We ran RPBE on interstitial B in the Σ5 (210)[001] symmetric tilt GB of the L1_2 phase Al₃Sc (areal solute density 1/1.12 nm⁻²) (remark: not checked against measurements) and found that its segregation energy from an interstitial site in bulk Al3Sc (negative if bound) (most stable site) is -0.71 eV.
When interstitial N at the coincidence interface of Al3Sc(111) with two sheets of graphene (a single solute atom per 0.87 nm², 3:16 in-plane cell ratio, misoriented by 30°, graphene strained 1.8%/1.8%) is calculated with rev-vdW-DF2 (remark: not checked against measurements; an idealized interface, with no sites tried inside the graphene), the segregation energy from an interstitial site in bulk Al3Sc (negative if bound) (most stable site) is -0.61 eV.
We ran RPBE on the O interstitial at the coincidence-lattice interface between Al₃Sc(111) and Ti-terminated TiN(111) (area per solute 0.87 nm², supercell with 1:4 surface cells, rotation angle 0°, in-plane strains in TiN of -3.4% and -3.4%) (remark: not checked against measurements; an idealized interface, with no sites tried inside the TiN) and found that its segregation energy from an interstitial site in bulk Al3Sc (negative if bound) (most stable site) is -0.37 eV.
When interstitial C at the coincidence interface of Al₃Sc(111) with N-terminated WC-type TaN(0001) (area per solute 0.87 nm², supercell with 1:4 surface cells, rotation angle 0°, in-plane strains in TaN of -1.6% and -1.6%) is calculated with DFT (PBEsol) (remark: not checked against measurements; an idealized interface, with no sites tried inside the TaN), the segregation energy from an interstitial site in bulk Al3Sc (negative if bound) (most stable site) is 0.23 eV.
When interstitial C at the coincidence interface of Al3Sc(111) with Si-terminated 3C-SiC(111) (area per solute 1.16 nm², supercell with 4:13 surface cells, rotation angle 13.9°, in-plane strains in SiC of 4.1% and 4.1%) is calculated with DFT (PBEsol) (remark: not checked against measurements; an idealized interface, with no sites tried inside the SiC), the segregation energy from an interstitial site in bulk Al3Sc (negative if bound) (most stable site) is -0.48 eV.